{"compound": "O-vacancy defect with both H and F introduced, close to the am-SiO2/am-InGaZnO4 interface in model 2", "system": "z = 2.3 Å into amorphous InGaZnO4, with z = 0 at interface 1", "method": "DFT-HSE06", "remark": "one site in one model; shallow levels aren't counted", "stable charge across the gap of amorphous InGaZnO4 [e]": 2}
{"compound": "O vacancy with added H near the amorphous Al2O3/amorphous InGaZnO4 interface", "system": "z = 5.1 Å into amorphous Al2O3, with z = 0 at interface 2", "method": "DFT-r2SCAN", "remark": "one site in one model; shallow levels aren't counted; the passivant doesn't stay bonded at the defect; includes a wider rearrangement of the stack; its depth differs with its charge", "stable charge across the gap of amorphous InGaZnO4 [e]": 3}